Calculated properties

According to GGA-PBEsol, ordered In<sub>0.5</sub>Ga<sub>0.5</sub>S (100) (space group #15) (11.7 Å slab) has a work function Φ of 5.12 eV.

At the r²SCAN level, AgBaGaMg (11-20) (space group #160) (7.0 Å slab) shows an electronic density of states near the Fermi level (within about 0.2 eV) of 0.709 states/eV per atom.

At the HLE16 level, a W<sub>Ba</sub> center in Ba<sub>2</sub>LaO<sub>6</sub>Ru (space group #148) (sublattice concentration 1/8) (remark: not the ground state) shows a net μ<sub>spin</sub> per cell of 8.002 μB and a largest atomic spin magnetic moment of 1.599 μB.

According to GGA-PBEsol, CO<sub>2</sub>Zr<sub>6</sub> (space group #162) has a volume per atom of 15.8 Å^3/atom.

According to DD-RSH-CAM, BeCdSSe (space group P3m1) has a calculated largest energy gap near the Fermi level of 2.452 eV and a calculated E<sub>LUMO</sub> − E<sub>HOMO</sub> of 2.452 eV.

According to MVS, AgLa<sub>2</sub>Si<sub>3</sub> (11-20) (space group #187) (8.4 Å slab) has a work function Φ of 3.64 eV.

At the PET-OMat-S (machine-learned potential) level, a V<sub>Mg</sub><sup>0</sup> center in Cu<sub>2</sub>MgY<sub>2</sub> (space group #127) (30-atom supercell, referenced to the pure elements) shows an E<sub>f</sub> of 1.29 eV.

At the SG4 level, Al<sub>4</sub>Ni<sub>5</sub>Sc (110) (space group #123) (8.2 Å slab) shows a work function Φ of 4.27 eV.

At the GGA-PBEsol level, a Pb<sub>In</sub> center (next to 1 As and 3 Sb) in AlAsInSb (space group #156) (sublattice concentration 1/8) shows a substitution energy E<sub>sub</sub> of 1.02 eV.

At the TM level, Ge<sub>3</sub>NiPt<sub>2</sub>Ti<sub>2</sub>Zr (space group #8) (remark: doubtful: it includes the strain energy of another functional's geometry) shows an enthalpy of mixing ΔH<sub>mix</sub> from the Imm2 end members Ti<sub>3</sub>Pt<sub>2</sub>NiGe<sub>3</sub> and Zr<sub>3</sub>Pt<sub>2</sub>NiGe<sub>3</sub> of 13.78 meV atom⁻¹.

According to rev-vdW-DF2, an Y<sub>Sc</sub><sup>0</sup> center in In<sub>2</sub>N<sub>4</sub>ScY (space group #10) (32-atom supercell, referenced to the pure elements) (remark: doubtful: it includes the strain energy of another functional's geometry) has an E<sub>f</sub> of 0.13 eV.

At the PBEsol+D3 level, Bi<sub>2</sub>S<sub>4</sub>Sb<sub>4</sub>Te<sub>5</sub> (space group #8) (remark: doubtful: the gap is so narrow that the bands may be crossed or inverted) shows a calculated lowest direct bandgap of 0.047 eV.

According to r²SCAN, Pd<sub>2</sub>V (100) (space group #71) (6.7 Å slab) (remark: doubtful: it includes the strain energy of another functional's geometry) has a surface formation energy of 1.97 J m-2.

At the HSE level, a V<sub>Ga</sub><sup>0</sup> center (4-fold site) in Ca<sub>2</sub>Ga<sub>3</sub>Pd<sub>4</sub>Sb (space group #115) (cell size N<sub>atoms</sub> = 30) shows an electronic density of states near the Fermi level (within about 0.4 eV) of 0.374 states/eV per atom.

According to GGA-PBEsol, C<sub>2</sub>Ge<sub>4</sub>SiSn (space group #82) has a direction-averaged hole mass m<sub>h</sub> (harmonic mean) of 0.208 m_e, a median of the energy distribution of optical transitions of 3.308 eV and an enthalpy of mixing ΔH<sub>mix</sub> from the I-4 end members SnGe<sub>6</sub>Si and SnC<sub>6</sub>Si of 192.2 meV atom⁻¹.

At the r2SCAN+D3(BJ) level, a nanosheet of Br<sub>6</sub>SrTh (space group #51) (2 ML) shows an electron affinity (EA) of 4.13 eV.

At the HSE level, ordered GeSe<sub>0.5</sub>Te<sub>0.5</sub> (11-20) (space group #160) (8.2 Å slab) shows a calculated band gap of 1.25 eV.

At the MACE-MPA-0 (machine-learned potential) level, CuNi<sub>5</sub>Sb<sub>2</sub> (space group #139) shows a speed of sound (shear waves, polycrystal) of 2.474 km/s and a Debye temperature from elastic constants of 349.7 K.

According to r²SCAN, AgAs<sub>2</sub>CuSr<sub>2</sub> (space group #187) has a calculated largest energy gap near the Fermi level of 0.208 eV and a calculated E<sub>LUMO</sub> − E<sub>HOMO</sub> of 0.208 eV.

At the r²SCAN level, the (110) surface of Ru2GeSn (space group P4/mmm) (8.7 Å film) shows an electronic density of states near the Fermi level (within about 0.2 eV) of 0.516 states/eV per atom.

At the PET-OMAD-S (machine-learned potential) level, Al<sub>2</sub>Ga<sub>2</sub>IrPt<sub>3</sub>Zr<sub>4</sub> (space group #44) shows a formation enthalpy of -0.91 eV per atom.

According to mBEEF, AlIn<sub>2</sub>N<sub>8</sub>Sc<sub>2</sub>Y<sub>3</sub> (space group #10) (remark: doubtful: the cell and its end members may not have kept one structure) has an enthalpy of mixing ΔH<sub>mix</sub> from the P2/m end members Y<sub>3</sub>Sc<sub>3</sub>In<sub>2</sub>N<sub>8</sub> and Y<sub>3</sub>Al<sub>3</sub>In<sub>2</sub>N<sub>8</sub> of 16.83 meV atom⁻¹.

At the HSE level, a (001) film of LaBiO4 (about 10 Å thick (on the ordered crystal's own axes)) shows a calculated band gap of 1.92 eV.

According to r²SCAN, Cu<sub>4</sub>Y (001) (space group #139) (8.9 Å slab) has a surface formation energy of 1.25 J m-2.